tetragonal Mg4Sc5Au [P4/mmm]
functional: PBEsol
average DOS within approximately ±0.4 eV of the Fermi level: 1.051 states/eV per atom

Fe2Co5Si [Pbam]
functional: PBEsol
average DOS within approximately ±0.4 eV of the Fermi level: 0.864 states/eV per atom
spin polarization near EF: -8.93 %
largest local magnetic moment (spin contribution): 2.586 μ_B

tetragonal TiW [I4/mmm], Hf atom occupying a Ti lattice site (HfTi) (14-fold site), substituted fraction x = 1/16
functional: WC
average DOS within approximately ±0.4 eV of the Fermi level: 1.335 states/eV per atom

triclinic Co2Sn13 [P-1], Ge atom occupying a Sn lattice site (GeSn) (site 1 of 7), substituted fraction x = 1/26
functional: r2SCAN
average DOS within approximately ±0.4 eV of the Fermi level: 0.384 states/eV per atom

RhGa4Al [I4/mcm], Sn substituting for Al, 1 in 4
functional: HSE06
average DOS within approximately ±0.4 eV of the Fermi level: 0.319 states/eV per atom

tetragonal CaSc2In3 [P4/mmm], La atom occupying a Ca lattice site (LaCa), substituted fraction x = 1/4
functional: PBEsol
average DOS within approximately ±0.4 eV of the Fermi level: 0.688 states/eV per atom

Bi2In2STe5 [P2/m]
functional: rev-vdW-DF2
average DOS within approximately ±0.4 eV of the Fermi level: 0.419 states/eV per atom

tetragonal Ba2Au [I4/mmm]
functional: HSE06
average DOS within approximately ±0.4 eV of the Fermi level: 0.790 states/eV per atom

cubic Zr4Ru7Si6 [Im-3m], neutral vacancy on the Ru sublattice (VRu) (12-fold site), 34-atom host supercell
functional: N12
average DOS within approximately ±0.4 eV of the Fermi level: 0.649 states/eV per atom

tetragonal Ca2Ag [I4/mcm], neutral vacancy on the Ag sublattice (VAg), 24-atom host supercell
functional: HSE06
average DOS within approximately ±0.4 eV of the Fermi level: 0.636 states/eV per atom

monoclinic CaPtSi [P21/c]
functional: r2SCAN
average DOS within approximately ±0.4 eV of the Fermi level: 0.247 states/eV per atom

orthorhombic NbPtB [Cmcm]
functional: PBEsol
average DOS within approximately ±0.4 eV of the Fermi level: 0.405 states/eV per atom

Fe2RhAu5Al4 [I4/mmm]
functional: PBEsol
average DOS within approximately ±0.4 eV of the Fermi level: 0.545 states/eV per atom
spin polarization near EF: -44.39 %
largest local magnetic moment (spin contribution): 2.845 μ_B

rhombohedral Sr2RuRhO6 [R-3], neutral vacancy on the O sublattice (VO), 30-atom host supercell
functional: PBEsol
remark: doubtful: the moment doesn't fit the electron count, so bands are partly filled on this k-mesh
average DOS within approximately ±0.4 eV of the Fermi level: 0.486 states/eV per atom
spin polarization near EF: 0.28 %
total spin moment per cell: 8.128 μ_B
largest local magnetic moment (spin contribution): 1.340 μ_B

NiCu5Al4 [Cm], neutral Al-on-Cu antisite (next to 6 Al, 4 Cu and 2 Ni), 30-atom cell
functional: TM
average DOS within approximately ±0.4 eV of the Fermi level: 0.293 states/eV per atom

monoclinic MgLaNi2Si2 [C2/m], Co atom occupying a Ni lattice site (CoNi), substituted fraction x = 1/8
functional: r2SCAN+rVV10
average DOS within approximately ±0.4 eV of the Fermi level: 0.577 states/eV per atom

B2 TiRu
functional: LDA
average DOS within approximately ±0.4 eV of the Fermi level: 0.312 states/eV per atom

monoclinic PtPdV6Si3Ge [Pm]
functional: MS-PBEl
average DOS within approximately ±0.4 eV of the Fermi level: 0.654 states/eV per atom

monoclinic tantalum diselenide (TaSe2) [Cm]
functional: vdW-DF-cx
average DOS within approximately ±0.4 eV of the Fermi level: 0.563 states/eV per atom

UV2O6 [C2/m]
functional: mTASK
remark: doubtful
average DOS within approximately ±0.4 eV of the Fermi level: 0.319 states/eV per atom
spin polarization near EF: 100 %

NbFeB4 [P6/mmm], neutral O interstitial, 24-atom cell
functional: MS0
average DOS within approximately ±0.4 eV of the Fermi level: 0.302 states/eV per atom

tetragonal SnPb2CdS4 [P4/mmm]
functional: BLYP
average DOS within approximately ±0.4 eV of the Fermi level: 0.153 states/eV per atom

monoclinic ZrTiSb2 [P21], neutral Ti self-interstitial (Ti_i), 32-atom host supercell
functional: TM
average DOS within approximately ±0.4 eV of the Fermi level: 0.628 states/eV per atom

trigonal TaNbN2 [P-3m1]
functional: rSCAN
average DOS within approximately ±0.4 eV of the Fermi level: 0.273 states/eV per atom